Computed values

TiMnO4(001) surface (space group P2/c), film thickness 7.3 Å by HSE06 (remark: not the ground state) → mean NN distance 1.834 Å, slab thickness between the outermost nuclei 6.380 Å, minimum interatomic distance 1.787 Å